Relaxed structures from a DFT study of these cases:
- an O vacancy with added H near the interface of amorphous Al2O3 on amorphous SiO2
- an O vacancy near the interface of amorphous Al2O3 on amorphous SiO2

They can include metastable forms and reference structures, such as a clean host or a free molecule. Learned potentials proposed many of the starting structures, and made any amorphous part.

A periodic cell (Al52HO147Si35, charge -1), relaxed in r2SCAN:
235
Lattice="11 0 0 0 11 0 0 0 24.3453" pbc="T T T"
Al 5.424 1.037 0.144
Al 2.194 8.846 0.14
Al 2.488 2.811 0.208
O 0.942 2.007 0.329
Si 7.078 7.436 0.293
O 4.028 9.008 0.334
Si 8.806 5.199 0.469
O 3.222 5.989 0.516
O 4.078 2.092 0.554
Al 5.904 4.906 0.709
Al 10.588 2.981 0.933
O 1.756 10.316 0.92
Al 0.328 0.394 0.964
O 8.162 8.383 1.12
O 7.585 4.397 1.224
Al 9.899 7.759 1.162
O 6.115 6.598 1.329
O 9.688 1.555 1.361
O 5.327 0.227 1.744
O 9.481 6.076 1.718
O 1.935 7.976 1.656
O 2.538 3.441 1.907
Al 4.487 9.691 1.967
O 5.342 4.035 2.092
Al 2.612 6.443 2.073
Al 4.126 2.838 2.252
O 10.964 3.771 2.493
O 10.584 8.592 2.474
O 5.862 8.71 2.586
Al 8.579 1.351 2.668
Al 7.598 9.192 2.656
Al 1.373 9.427 2.671
O 0.454 0.049 2.764
O 7.65 10.89 2.836
O 7.09 2.3 3.022
Al 6.978 4.112 3.035
Al 10.02 5.107 3.123
O 3.23 9.914 3.17
Al 5.968 0.922 3.306
O 1.601 5.635 3.29
Al 5.563 7.051 3.325
Al 1.593 3.81 3.37
O 3.837 6.727 3.352
O 4.416 1.941 3.738
O 8.566 4.377 3.848
O 8.464 8.272 3.869
O 6.229 5.495 3.959
O 9.528 1.491 4.134
Al 0.233 1.008 4.174
Al 10.351 7.988 4.205
O 1.51 2.207 4.288
O 1.075 8.633 4.35
O 10.185 6.227 4.427
O 3.025 4.086 4.546
O 5.567 10.739 4.566
Al 2.956 5.85 4.751
Al 3.875 10.27 4.786
O 5.956 7.765 5.072
Al 3.148 2.386 5.158
Al 7.705 8.098 5.449
Al 9.096 5.12 5.523
O 0.25 10.864 5.549
Al 9.027 2.295 5.631
O 10.397 3.555 5.599
O 3.529 8.768 5.646
O 3.031 0.556 5.702
Al 6.073 5.885 5.748
O 7.041 1.587 5.861
O 7.844 6.377 5.931
Al 1.831 8.347 5.89
O 8.03 9.831 5.93
Al 6.628 10.885 6.012
O 4.257 6.048 6.051
O 1.75 6.596 6.059
O 10.057 8.379 6.089
Al 9.711 10.265 6.45
Al 1.61 0.09 6.64
O 8.308 3.687 6.567
O 5.813 4.323 6.698
O 9.463 1.063 6.815
Al 4.845 8.157 6.753
Al 6.801 2.912 7.013
O 3.292 3.041 6.965
O 5.62 9.86 6.973
O 9.955 5.622 7.104
Al 10.329 3.912 7.34
O 1.648 9.455 7.354
Al 4.202 4.645 7.468
Al 9.898 7.3 7.53
O 1.022 4.199 7.75
Al 1.459 5.889 7.675
O 1.109 1.306 7.768
Al 1.995 2.803 8.204
O 9.92 10.196 8.248
Al 10.375 1.039 8.394
O 3.051 5.772 8.372
O 8.482 7.891 8.4
O 4.049 8.765 8.416
O 0.376 7.101 8.549
Al 6.74 7.144 8.501
O 6.502 2.4 8.619
O 9.982 2.787 8.662
Al 5.58 9.817 8.761
O 7.218 10.712 8.919
Al 2.499 9.322 8.959
O 4.579 4.16 9.21
Al 8.485 9.539 9.179
O 4.886 0.284 9.474
Al 6.362 4.02 9.652
O 6.368 5.879 9.696
O 6.346 8.457 9.735
Al 6.518 1.129 9.95
Al 8.871 3.338 9.949
O 2.402 10.771 9.949
O 1.836 2.721 9.97
Al 3.454 5.229 10.134
O 10.868 0.757 10.216
Al 0.747 6.968 10.284
O 2.077 8.125 10.272
O 1.534 5.43 10.4
O 8.404 1.49 10.524
Al 1.602 1.153 10.811
O 9.129 9.872 10.813
O 4.233 6.694 10.993
Al 4.103 10.835 10.986
Si 9.512 0.424 11.103
O 6.093 2.805 11.056
Al 6.26 7.185 11.06
H 10.179 8.666 11.112
O 10.142 3.952 11.172
O 8.044 6.929 11.188
Al 1.262 3.897 11.393
O 10.492 7.734 11.382
Si 3.205 7.861 11.518
O 5.894 0.206 11.619
O 3.236 4.138 11.696
O 3.919 9.251 11.704
O 3.104 0.93 11.989
O 0.894 2.166 12.27
Si 9.112 7.181 12.297
O 7.832 4.153 12.493
Si 6.566 3.168 12.57
Si 9.44 4.334 12.619
O 9.824 0.684 12.66
O 2.222 7.27 12.668
O 6.135 7.831 12.716
O 0.989 4.833 12.884
O 9.633 5.869 13.057
Si 6.2 0.383 13.204
Si 3.769 4.045 13.24
O 5.386 4.016 13.287
O 6.956 1.815 13.379
Si 10.697 1.872 13.366
O 8.69 8.263 13.406
Si 3.333 1.101 13.608
Si 1.808 5.983 13.62
O 9.884 3.219 13.685
Si 7.102 8.529 13.781
O 7.002 10.157 13.844
O 3.226 2.675 13.949
O 4.779 0.507 13.971
O 3.221 5.309 14.107
O 2.289 0.183 14.426
O 0.065 1.354 14.835
O 0.899 6.603 14.796
O 6.845 7.952 15.275
Si 1.204 0.509 15.578
Si 0.14 6.547 16.205
O 0.59 10.202 16.255
O 9.967 5.432 16.379
O 10.426 7.968 16.521
O 1.906 1.378 16.716
Si 6.902 7.896 16.878
O 1.27 6.247 17.307
Si 10.812 9.3 17.339
O 7.94 6.759 17.384
O 5.52 7.267 17.444
O 7.181 9.445 17.389
O 8.256 1.222 17.545
Si 8.956 5.541 17.658
O 1.696 3.697 17.755
O 8.275 4.05 17.833
O 3.234 8.17 18.006
O 9.564 10.05 18.014
Si 1.893 2.15 18.111
Si 8.072 10.647 18.083
Si 1.934 5.19 18.307
O 3.515 5.568 18.342
Si 4.288 7.007 18.422
Si 8.078 2.572 18.499
O 0.741 8.906 18.589
O 3.322 1.937 18.844
O 9.807 6.043 18.955
O 0.788 1.506 19.138
O 6.566 2.347 19.08
Si 2.261 8.891 19.066
O 2.772 10.396 19.219
O 7.407 10.893 19.559
O 1.169 5.242 19.741
O 9.099 2.501 19.781
Si 3.393 0.706 19.897
O 4.723 7.145 19.994
Si 6.392 1.068 20.086
O 4.926 0.426 20.186
Si 10.712 5.743 20.276
O 2.356 8.044 20.436
Si 0.831 1.318 20.776
O 9.764 4.717 21.091
O 2.408 1.075 21.156
Si 9.693 3.129 21.17
Si 3.671 7.482 21.195
O 10.894 0.159 21.376
O 0.236 2.679 21.393
O 0.038 6.864 21.357
O 6.636 1.634 21.556
O 4.277 8.722 22.038
O 9.906 8.944 22.124
O 3.376 6.241 22.162
O 8.812 2.676 22.439
O 8.446 0.093 22.531
Si 9.949 10.493 22.543
Si 0.029 7.872 22.606
Si 7.717 1.52 22.737
O 1.499 8.453 22.971
O 2.608 3.974 23.311
Si 4.999 9.264 23.339
O 5.225 10.82 23.291
Si 3.564 5.259 23.447
O 5.14 4.846 23.545
O 6.327 8.37 23.601
O 7.961 6.269 23.902
O 10.515 7.257 24.01
O 10.476 10.574 24.041
O 6.968 1.745 24.143
O 9.917 4.222 24.282

A periodic cell (Al52HO147Si35, charge -1), relaxed in r2SCAN:
235
Lattice="11 0 0 0 11 0 0 0 24.3453" pbc="T T T"
Al 2.208 8.823 0.129
Al 5.462 1.009 0.167
Al 2.52 2.795 0.184
O 0.972 1.993 0.336
Si 7.091 7.391 0.316
O 4.038 8.998 0.355
O 4.092 2.047 0.542
Si 8.868 5.18 0.48
O 3.214 6.002 0.461
Al 5.982 4.838 0.7
Al 0.348 0.378 0.949
Al 10.611 2.96 0.936
O 1.762 10.29 0.91
Al 9.914 7.77 1.141
O 8.166 8.361 1.124
O 7.661 4.359 1.236
O 9.7 1.539 1.359
O 6.148 6.531 1.358
O 1.9 7.939 1.631
O 9.564 6.079 1.703
O 5.361 0.231 1.785
O 2.59 3.451 1.878
Al 2.598 6.411 2.026
Al 4.514 9.689 1.985
O 5.411 3.968 2.076
Al 4.165 2.804 2.232
O 10.994 3.741 2.492
O 10.57 8.591 2.476
O 5.873 8.666 2.557
O 0.457 0.017 2.745
Al 8.601 1.337 2.679
Al 7.598 9.177 2.656
Al 1.366 9.394 2.651
O 7.684 10.872 2.878
O 7.13 2.282 3.09
Al 7.053 4.092 3.051
Al 10.147 5.154 3.127
O 1.548 5.617 3.247
O 3.212 9.866 3.152
Al 1.62 3.773 3.329
O 3.826 6.669 3.307
Al 5.564 6.988 3.289
Al 5.98 0.917 3.39
O 4.416 1.927 3.742
O 8.663 4.418 3.796
O 8.458 8.259 3.876
O 6.24 5.438 3.975
Al 0.267 0.966 4.15
O 9.588 1.527 4.122
Al 10.328 8.002 4.216
O 1.524 2.176 4.257
O 1.052 8.645 4.349
O 2.999 4.074 4.52
O 10.209 6.244 4.48
O 5.524 10.615 4.519
Al 2.921 5.839 4.715
Al 3.831 10.207 4.778
O 5.922 7.719 5.036
Al 3.157 2.362 5.133
Al 7.653 8.093 5.432
Al 9.063 5.12 5.514
Al 9.207 2.362 5.61
O 0.213 10.882 5.568
O 3.007 0.521 5.688
O 10.489 3.592 5.699
O 3.479 8.718 5.659
Al 6.059 5.888 5.75
O 6.632 1.505 5.891
O 7.829 6.389 5.931
Al 1.768 8.346 5.902
O 7.989 9.82 5.924
O 4.223 5.986 5.99
Al 6.529 10.806 6.01
O 1.73 6.586 6.051
O 10.065 8.391 6.111
O 8.158 3.623 6.251
Al 9.662 10.267 6.455
Al 1.587 0.1 6.649
O 9.382 1.088 6.802
O 5.822 4.394 6.835
Al 4.776 8.108 6.788
Al 6.73 2.885 6.918
O 3.3 3.027 6.918
O 5.585 9.754 6.974
O 9.822 5.573 7.186
Al 10.496 3.987 7.403
Al 4.149 4.677 7.41
O 1.611 9.469 7.363
Al 9.873 7.285 7.539
Al 1.562 5.973 7.717
O 1.085 1.355 7.754
O 1.154 4.266 7.818
Al 2.078 2.794 8.24
O 9.875 10.232 8.249
O 3.17 5.937 8.349
Al 10.344 1.055 8.376
O 8.443 7.891 8.386
O 3.996 8.781 8.442
O 0.389 7.1 8.505
Al 6.704 7.12 8.485
O 6.593 2.502 8.61
O 9.951 2.84 8.63
Al 5.534 9.804 8.758
O 7.168 10.715 8.873
Al 2.442 9.325 8.979
O 4.35 4.05 9.165
Al 8.447 9.537 9.195
O 4.85 0.328 9.411
Al 6.098 3.989 9.555
H 7.966 4.301 9.617
O 6.255 5.793 9.613
O 6.309 8.425 9.711
Al 6.499 1.131 9.885
O 2.355 10.798 9.938
O 1.802 2.704 9.992
Al 9.018 3.221 10.084
Al 3.424 5.294 10.115
O 10.801 0.794 10.216
O 1.578 5.434 10.333
Al 0.698 6.961 10.283
O 2.056 8.114 10.272
O 8.379 1.564 10.505
Al 1.55 1.15 10.839
O 8.922 9.957 10.823
Al 4.071 10.881 10.938
O 6.059 2.856 10.971
O 4.24 6.719 10.99
Si 9.445 0.421 11.107
Al 6.214 7.184 11.072
O 10.238 3.963 11.178
O 7.948 6.814 11.178
O 10.475 7.458 11.328
Al 1.294 3.924 11.382
O 5.878 0.257 11.55
Si 3.198 7.895 11.503
O 3.917 9.288 11.633
O 3.246 4.171 11.685
O 3.09 0.952 11.974
O 7.958 3.979 12.222
Si 9.135 7.164 12.176
O 0.888 2.154 12.309
Si 6.579 3.196 12.48
O 9.746 0.746 12.649
Si 9.504 4.356 12.635
O 2.276 7.309 12.693
O 6.096 7.888 12.696
O 0.971 4.889 12.846
Si 6.193 0.388 13.143
O 9.471 5.858 13.125
Si 3.828 4.096 13.211
O 5.461 4.141 13.182
O 6.886 1.854 13.326
O 8.691 8.278 13.27
Si 10.672 1.866 13.384
Si 3.357 1.119 13.589
Si 1.813 6.018 13.603
O 9.91 3.243 13.717
Si 7.144 8.557 13.706
O 7.046 10.195 13.762
O 4.775 0.446 13.919
O 3.365 2.699 13.919
O 3.221 5.317 14.091
O 2.296 0.257 14.437
O 0.002 1.284 14.836
O 0.899 6.62 14.78
O 6.904 8.009 15.222
Si 1.198 0.528 15.589
Si 0.14 6.582 16.187
O 0.679 10.196 16.295
O 9.981 5.455 16.374
O 10.421 8.002 16.504
O 1.841 1.462 16.705
Si 6.929 7.947 16.822
O 1.283 6.315 17.287
O 7.93 6.781 17.345
Si 10.836 9.311 17.347
O 7.227 9.488 17.349
O 5.525 7.359 17.387
O 8.273 1.263 17.538
Si 8.955 5.577 17.639
O 1.782 3.774 17.726
O 8.278 4.085 17.834
O 3.272 8.295 18.022
O 9.603 10.105 18.001
Si 1.91 2.226 18.099
Si 8.102 10.684 18.063
Si 1.961 5.269 18.288
O 3.532 5.68 18.335
Si 4.321 7.112 18.401
Si 8.084 2.605 18.499
O 0.733 8.876 18.609
O 3.347 1.938 18.787
O 9.804 6.103 18.927
O 6.573 2.367 19.084
Si 2.25 8.922 19.099
O 0.805 1.651 19.165
O 2.665 10.447 19.328
O 7.421 10.911 19.537
O 1.167 5.279 19.708
O 9.102 2.533 19.782
Si 3.391 0.757 19.897
O 4.785 7.223 19.969
O 4.923 0.419 20.134
Si 6.391 1.07 20.067
Si 10.713 5.792 20.241
O 2.385 8.019 20.43
Si 0.862 1.418 20.796
O 9.758 4.773 21.054
O 2.453 1.233 21.159
Si 9.663 3.191 21.17
Si 3.718 7.484 21.179
O 0.045 6.905 21.325
O 10.994 0.194 21.372
O 0.189 2.72 21.46
O 6.6 1.605 21.555
O 3.456 6.212 22.116
O 4.278 8.722 22.059
O 9.936 9.001 22.07
O 8.715 2.803 22.413
O 8.524 0.196 22.479
Si 10.002 10.544 22.508
Si 0.035 7.912 22.572
Si 7.71 1.57 22.716
O 1.515 8.457 22.954
O 2.656 3.954 23.285
O 5.303 10.772 23.33
Si 3.606 5.245 23.421
Si 5.019 9.227 23.364
O 5.177 4.826 23.557
O 6.317 8.289 23.611
O 7.984 6.231 23.926
O 10.493 7.302 23.966
O 10.493 10.579 24.021
O 6.98 1.756 24.14
O 9.979 4.212 24.275

A periodic cell (Al52HO147Si35, charge -1), relaxed in r2SCAN:
235
Lattice="11 0 0 0 11 0 0 0 24.3453" pbc="T T T"
Al 5.42 1.043 0.133
Al 2.193 8.852 0.132
Al 2.49 2.826 0.198
O 0.947 2.019 0.329
Si 7.081 7.439 0.288
O 4.026 9.013 0.329
O 4.073 2.097 0.545
Si 8.816 5.203 0.46
O 3.224 6.011 0.487
Al 5.92 4.903 0.7
Al 10.592 2.99 0.932
O 1.756 10.322 0.916
Al 0.333 0.405 0.959
Al 9.902 7.768 1.15
O 8.164 8.387 1.112
O 7.599 4.399 1.219
O 6.121 6.597 1.324
O 9.689 1.566 1.359
O 1.927 7.98 1.645
O 5.327 0.239 1.736
O 9.491 6.084 1.708
O 2.544 3.461 1.897
Al 4.487 9.702 1.96
O 5.351 4.032 2.079
Al 2.613 6.449 2.051
Al 4.128 2.843 2.242
O 10.966 3.782 2.491
O 10.578 8.604 2.464
O 5.864 8.718 2.569
Al 7.599 9.201 2.645
Al 8.582 1.36 2.667
Al 1.369 9.434 2.663
O 0.454 0.059 2.759
O 7.653 10.898 2.829
O 7.093 2.306 3.022
Al 6.986 4.116 3.027
Al 10.024 5.12 3.12
O 3.227 9.921 3.161
Al 5.967 0.931 3.301
O 1.603 5.645 3.274
O 3.84 6.731 3.328
Al 5.566 7.056 3.3
Al 1.597 3.822 3.362
O 4.412 1.951 3.732
O 8.57 4.388 3.844
O 6.229 5.5 3.943
O 8.461 8.282 3.86
O 9.529 1.506 4.134
Al 0.233 1.017 4.17
Al 10.342 8.002 4.199
O 1.508 2.219 4.28
O 1.062 8.648 4.342
O 10.183 6.24 4.426
O 3.023 4.098 4.546
O 5.562 10.744 4.552
Al 2.957 5.865 4.732
Al 3.869 10.278 4.78
O 5.951 7.772 5.053
Al 3.143 2.395 5.154
Al 7.698 8.109 5.438
Al 9.091 5.133 5.523
O 0.238 10.879 5.548
Al 9.037 2.312 5.632
O 10.398 3.571 5.61
O 3.513 8.771 5.627
O 3.02 0.564 5.697
Al 6.069 5.892 5.723
O 7.015 1.591 5.861
O 7.832 6.388 5.924
Al 1.817 8.355 5.88
O 8.02 9.838 5.927
O 4.26 6.071 6.035
O 1.753 6.6 6.032
Al 6.616 10.889 6.008
O 10.045 8.389 6.089
Al 9.7 10.28 6.452
Al 1.599 0.098 6.64
O 8.294 3.698 6.55
O 5.804 4.335 6.684
Al 4.825 8.157 6.73
O 9.45 1.079 6.821
O 5.588 9.863 6.943
Al 6.793 2.924 6.997
O 3.288 3.046 6.968
O 9.928 5.635 7.112
O 1.637 9.46 7.343
Al 10.329 3.934 7.351
Al 4.197 4.653 7.454
Al 9.905 7.318 7.539
O 1.025 4.211 7.747
Al 1.478 5.897 7.651
O 1.093 1.314 7.769
Al 1.984 2.804 8.209
O 9.914 10.207 8.246
O 3.068 5.787 8.348
Al 10.359 1.051 8.405
O 8.482 7.892 8.43
O 4.034 8.773 8.404
O 0.409 7.103 8.506
Al 6.728 7.185 8.465
O 6.534 2.45 8.625
O 9.973 2.812 8.672
Al 5.559 9.839 8.731
O 7.196 10.726 8.855
Al 2.475 9.311 8.954
O 4.584 4.181 9.204
Al 8.485 9.569 9.189
O 4.874 0.314 9.444
Al 6.346 4.03 9.654
O 6.387 5.914 9.687
O 6.324 8.471 9.728
Al 6.523 1.136 9.926
O 2.386 10.768 9.939
O 1.821 2.706 9.977
Al 8.889 3.349 9.992
Al 3.43 5.22 10.123
O 10.828 0.757 10.227
Al 0.737 6.935 10.259
O 2.078 8.103 10.26
O 1.568 5.401 10.366
O 8.381 1.554 10.507
H 8.169 6.02 10.636
Al 1.568 1.136 10.817
O 8.943 9.952 10.829
O 4.229 6.701 10.977
Al 6.099 7.221 11.024
Al 4.089 10.849 10.954
Si 9.45 0.435 11.104
O 6.084 2.835 11.053
O 10.154 3.952 11.228
O 8.021 6.778 11.24
O 10.524 7.442 11.335
Al 1.256 3.897 11.395
Si 3.184 7.875 11.504
O 5.888 0.222 11.584
O 3.239 4.136 11.701
O 3.943 9.246 11.654
O 3.088 0.912 11.985
O 0.888 2.147 12.29
Si 9.277 7.157 12.281
O 7.867 4.094 12.498
Si 6.564 3.167 12.572
O 9.758 0.725 12.655
Si 9.468 4.316 12.698
O 2.271 7.281 12.693
O 6.16 7.829 12.67
O 0.973 4.857 12.869
Si 6.198 0.367 13.171
Si 3.777 4.04 13.243
O 9.542 5.843 13.181
O 5.398 4.04 13.285
O 8.707 8.278 13.266
O 6.927 1.807 13.377
Si 10.687 1.843 13.381
Si 3.339 1.081 13.601
Si 1.808 5.992 13.614
Si 7.147 8.527 13.718
O 9.926 3.208 13.76
O 7.021 10.148 13.795
O 4.778 0.457 13.943
O 3.262 2.656 13.944
O 3.204 5.289 14.115
O 2.307 0.177 14.445
O 0.034 1.253 14.827
O 0.89 6.62 14.779
O 6.92 7.943 15.216
Si 1.212 0.487 15.589
Si 0.134 6.561 16.188
O 0.667 10.171 16.304
O 9.972 5.438 16.37
O 10.409 7.978 16.507
O 1.866 1.422 16.702
Si 6.923 7.911 16.825
O 1.275 6.282 17.284
O 7.214 9.46 17.328
O 7.925 6.757 17.364
O 5.514 7.328 17.379
Si 10.822 9.287 17.351
O 8.268 1.236 17.527
Si 8.954 5.552 17.643
O 1.74 3.739 17.735
O 8.276 4.061 17.827
O 3.248 8.242 18.005
O 9.584 10.073 18.004
Si 1.897 2.189 18.096
Si 8.087 10.658 18.052
Si 1.95 5.234 18.287
O 3.525 5.632 18.32
Si 4.305 7.069 18.389
Si 8.079 2.58 18.487
O 0.72 8.855 18.612
O 3.331 1.935 18.804
O 9.807 6.073 18.932
O 0.791 1.587 19.147
O 6.566 2.344 19.063
Si 2.245 8.901 19.08
O 2.686 10.423 19.269
O 7.402 10.885 19.522
O 1.173 5.272 19.716
O 9.095 2.51 19.773
Si 3.382 0.728 19.886
O 4.761 7.188 19.959
O 4.915 0.406 20.136
Si 6.383 1.054 20.055
Si 10.715 5.772 20.25
O 2.374 8.026 20.428
Si 0.843 1.367 20.78
O 9.764 4.744 21.058
O 2.429 1.161 21.15
Si 9.67 3.16 21.159
Si 3.705 7.484 21.171
O 0.036 6.889 21.337
O 10.948 0.166 21.364
O 0.201 2.691 21.428
O 6.61 1.603 21.534
O 4.286 8.724 22.03
O 3.42 6.233 22.128
O 9.912 8.973 22.11
O 8.742 2.754 22.409
O 8.488 0.153 22.494
Si 9.976 10.523 22.524
Si 0.028 7.892 22.59
Si 7.702 1.548 22.709
O 1.5 8.463 22.962
O 2.615 3.986 23.298
Si 4.999 9.266 23.335
O 5.224 10.821 23.286
Si 3.578 5.266 23.429
O 5.15 4.843 23.54
O 6.327 8.371 23.597
O 7.962 6.27 23.897
O 10.507 7.273 23.991
O 10.485 10.595 24.029
O 6.959 1.755 24.121
O 9.928 4.228 24.273

A periodic cell (Al52O147Si35, charge +2), relaxed in r2SCAN:
234
Lattice="11 0 0 0 11 0 0 0 24.3453" pbc="T T T"
Al 5.38 1.037 0.115
Al 2.519 2.926 0.081
Al 2.425 8.481 0.054
O 2.911 6.389 0.208
O 1.067 1.979 0.343
Si 7.161 7.482 0.264
Si 8.919 5.214 0.406
O 4.233 8.754 0.403
O 4.086 2.178 0.456
Al 5.999 4.849 0.547
O 2.418 10.356 0.598
Al 0.902 0.246 0.739
Al 10.542 2.865 0.761
O 9.433 1.595 0.966
O 7.656 4.39 1.113
O 6.055 6.593 1.133
Al 9.876 7.764 1.266
O 8.118 8.318 1.326
Al 3.863 10.091 1.617
O 2.659 3.693 1.731
O 9.501 6.051 1.718
O 1.885 8.069 1.71
O 5.161 0.282 1.766
Al 2.377 6.384 1.916
O 5.454 4.072 2.029
Al 4.179 2.917 2.137
Al 8.481 1.254 2.316
O 10.918 3.572 2.357
O 0.634 10.9 2.51
O 10.531 8.478 2.672
O 7.499 10.857 2.744
Al 5.423 6.878 2.822
Al 7.095 4.158 2.924
O 1.169 5.579 2.894
Al 7.461 9.116 2.907
Al 1.266 9.238 2.899
Al 10.306 5.134 3.015
O 5.829 8.538 3.002
Al 1.539 3.753 3.104
O 7.148 2.299 3.169
O 3.705 6.477 3.177
O 3.122 9.929 3.194
Al 5.964 0.886 3.314
O 4.377 2.004 3.638
O 9.591 1.496 3.662
O 8.731 4.252 3.707
Al 0.224 0.984 3.847
O 6.373 5.695 3.782
O 1.513 2.134 3.984
O 8.416 8.524 4.259
O 2.771 4.093 4.384
Al 10.207 7.923 4.39
O 10.177 6.134 4.462
O 0.96 8.668 4.562
Al 3.16 5.725 4.749
Al 3.926 10.346 4.706
Al 8.739 2.58 4.804
O 5.617 0.022 4.851
Al 3.069 2.345 4.959
O 10.988 0.143 5.473
O 2.869 0.508 5.527
Al 9.096 5.041 5.486
O 10.191 3.356 5.625
Al 6.241 5.999 5.568
O 3.565 8.796 5.556
O 8.181 1.106 5.787
O 4.555 5.485 5.811
O 7.718 3.685 5.851
O 7.925 6.293 5.933
Al 1.905 8.277 5.929
O 2.046 6.516 6.032
Al 7.96 8.112 5.989
O 6.09 7.725 6.135
O 9.923 8.106 6.177
Al 9.376 10.876 6.232
Al 1.471 0.08 6.484
Al 6.65 0.201 6.498
O 7.969 9.821 6.646
O 3.373 2.917 6.673
Al 4.745 8.573 6.804
O 9.868 5.322 7.193
O 5.436 10.115 7.222
Al 10.64 3.761 7.252
Al 4.191 4.433 7.281
O 1.588 9.457 7.289
Al 7.186 3.098 7.385
O 5.851 4.21 7.61
Al 9.933 7.034 7.59
O 1.305 1.301 7.718
O 1.298 4.11 7.668
Al 1.754 5.813 7.711
O 6.6 1.491 7.87
O 9.863 10.83 7.972
Al 2.397 2.744 8.288
O 3.399 5.773 8.284
O 0.547 6.951 8.396
O 8.716 7.913 8.422
O 3.926 8.673 8.417
O 10.011 2.671 8.51
Al 8.645 9.611 8.633
Al 10.833 1.133 8.69
Al 2.333 9.226 8.933
O 7.641 3.657 9.028
Al 5.444 9.679 8.959
O 3.905 3.527 9.069
O 7.141 10.312 9.15
Al 5.813 3.775 9.392
O 4.934 0.112 9.876
Al 6.628 0.878 9.902
O 1.571 2.507 9.93
O 2.317 10.689 9.935
Al 8.955 3.094 9.971
Al 3.556 5.137 10.121
O 5.899 8.412 10.112
O 1.638 5.315 10.204
O 5.49 5.252 10.206
Al 0.673 6.787 10.201
O 10.889 0.472 10.344
O 8.491 1.356 10.327
O 1.915 8.082 10.285
O 8.949 9.711 10.65
O 6.016 2.473 10.729
Al 5.846 6.83 10.893
Al 1.526 1.069 10.965
O 10.234 3.872 10.975
Al 3.751 10.649 11.033
Si 9.424 0.205 11.082
O 10.293 7.121 11.123
O 3.997 6.709 11.199
O 7.658 7.057 11.18
Al 7.182 9.088 11.189
Al 1.228 3.825 11.252
O 3.14 3.967 11.613
Si 2.914 7.833 11.636
O 7.977 3.752 11.749
O 6.788 10.857 11.652
O 3.621 9.207 11.937
O 3.011 0.876 12.029
Si 9.019 7.039 12.093
Si 6.551 3.076 12.197
O 0.793 2.065 12.297
Si 9.489 4.206 12.442
O 9.669 0.553 12.625
O 0.748 4.759 12.719
O 1.901 7.187 12.697
O 6.341 8.484 12.717
O 5.458 4.097 12.84
O 9.153 5.673 12.964
Si 3.825 3.983 13.092
Si 6.506 0.305 13.216
O 6.883 1.886 13.232
O 8.825 8.256 13.183
Si 10.585 1.723 13.348
O 4.923 0.252 13.577
Si 3.496 1.01 13.615
O 9.725 3.074 13.552
Si 1.607 5.825 13.578
O 3.599 2.589 13.899
O 3.09 5.173 13.921
Si 7.399 8.7 13.924
O 7.375 10.339 14.175
O 2.483 0.247 14.582
O 0.056 1.181 14.758
O 0.719 6.312 14.805
O 7.141 7.912 15.285
Si 1.245 0.499 15.617
Si 0.031 6.507 16.246
O 0.714 10.139 16.247
O 10.382 7.983 16.443
O 9.844 5.432 16.493
O 1.733 1.487 16.751
Si 6.933 7.933 16.904
O 5.447 7.393 17.239
O 1.208 6.325 17.316
Si 10.811 9.293 17.295
O 7.173 9.491 17.364
O 8.194 1.277 17.605
O 7.852 6.784 17.564
O 1.769 3.807 17.727
Si 8.88 5.564 17.805
O 3.211 8.352 17.949
O 9.573 10.123 17.889
O 8.201 4.082 18.015
Si 1.882 2.267 18.138
Si 8.072 10.68 18.078
Si 1.938 5.295 18.304
O 3.498 5.739 18.296
Si 4.272 7.176 18.305
Si 8.038 2.578 18.628
O 0.681 8.886 18.582
O 3.334 1.975 18.796
O 9.797 6.109 19.031
Si 2.208 8.99 19.042
O 0.78 1.745 19.23
O 2.607 10.524 19.246
O 6.56 2.322 19.276
O 7.423 10.834 19.575
O 1.186 5.297 19.746
Si 3.378 0.778 19.89
O 9.1 2.453 19.87
O 4.787 7.332 19.854
O 4.891 0.381 20.169
Si 6.392 0.962 20.167
Si 10.73 5.762 20.314
O 2.391 8.141 20.402
Si 0.856 1.387 20.83
O 9.803 4.702 21.097
Si 3.73 7.542 21.073
O 2.456 1.24 21.174
O 0.059 0.074 21.324
Si 9.631 3.137 21.251
O 0.038 6.838 21.443
O 0.109 2.574 21.635
O 6.641 1.333 21.699
O 3.407 6.21 21.909
O 4.352 8.619 22.103
O 9.925 8.96 22.182
O 8.591 2.859 22.461
Si 10.147 10.505 22.556
O 8.725 0.243 22.711
Si 0.037 7.874 22.657
Si 7.761 1.522 22.837
O 1.533 8.4 22.96
O 2.456 4.129 23.241
Si 3.425 5.401 23.295
Si 5.087 9.194 23.377
O 5.097 10.764 23.377
O 4.947 4.908 23.588
O 6.535 8.482 23.557
O 8.029 6.302 23.889
O 10.84 10.493 24.008
O 10.53 7.335 24.109
O 6.938 1.717 24.227
O 10.045 4.271 24.198
